DFT results

bixbyite In2O3 (Ia-3), Mg on In's site next to Zn on In's site, charge -1, spin 1/2, on the In site with 6 O at a mean 2.18 Å and the In site with 6 O at a mean 2.19 Å, about C1 symmetry, nucleus: O with 4 In at 2.15 to 2.25 Å, 2.71 Å from the atom with the most spin by r²SCAN on HSE06 geometries (remark: this charge is never the stable one; in a test radical the isotropic part was over 25% off the all-electron value) -> ¹⁷O isotropic hyperfine coupling constant -11.2 MHz, ¹⁷O dipolar hyperfine coupling T (A∥ = a_iso + 2T) -12.5 MHz
monoclinic ZrO2, pair made of titanium substituting for zirconium and magnesium substituting for zirconium (Ti_Zr–Mg_Zr), charge -1, spin 1/2, about C1 symmetry, nucleus: O with 1 Mg at 2.17 Å and 2 Zr at 2.21 to 2.26 Å, with the most spin by r²SCAN on HSE06 geometries (remark: this charge is never the stable one; in a test radical the isotropic part was over 25% off the all-electron value) -> ¹⁷O isotropic hyperfine coupling constant -90.2 MHz, ¹⁷O dipolar hyperfine coupling T (A∥ = a_iso + 2T) -116 MHz
cubic Y2O3 (Ia-3), Ca on Y's site next to Hf on Y's site, charge +1, spin 1/2, on the Y site with 6 O at a mean 2.28 Å and the Y site with 6 O at a mean 2.28 Å, about C1 symmetry, nucleus: O with 3 Y at 2.24 to 2.29 Å and 1 Ca at 2.35 Å, 2.95 Å from the atom with the most spin by r²SCAN on HSE06 geometries (remark: in a test radical the isotropic part was over 25% off the all-electron value) -> ¹⁷O isotropic hyperfine coupling constant -4.80 MHz, ¹⁷O dipolar hyperfine coupling T (A∥ = a_iso + 2T) -6.76 MHz
polar orthorhombic HfO2 (Pca2_1), pair made of the oxygen vacancy and silicon substituting for hafnium (V_O–Si_Hf), charge -1, spin 1/2, on the O site with 3 Hf at a mean 2.10 Å, about C1 symmetry, nucleus: O with 3 Hf at 2.08 to 2.12 Å, 2.73 Å from the atom with the most spin by DD-PBE0 on HSE06 geometries (remark: the electron may be partly the host's own) -> ¹⁷O isotropic hyperfine coupling constant -28.9 MHz, ¹⁷O dipolar hyperfine coupling T (A∥ = a_iso + 2T) -3.52 MHz, eQV_zz/h at the ¹⁷O nucleus -1.48 MHz, net spin within the atom's Voronoi cell 0.035 electrons